At the PBEsol with a finer k-mesh on r2SCAN+rVV10 geometries level, an MFM capacitor at V = 0 (film: Pca21 Hf0.5Zr0.5O2 (001), both electrodes: TiN (111) with Ti termination) (8 cation layers, ordered alloy, rock-salt TiN pseudomorphic to the film, abrupt, single domain, P = 0 for cubic fluorite, electrode metal of the first plane at the top interface substituted by Nb, P pointing away from the top interface) (remark: the same calculation in HSE06 missed its lab check; the film became distorted at an interface) shows a Φn (P pointing away from the interface) of 0.84 eV, an electron Schottky barrier height with polarization pointing toward the interface of 0.32 eV, a Schottky barrier for holes ΦBp (P away from the contact) of 3.17 eV and a Φp (P pointing toward the interface) of 3.69 eV.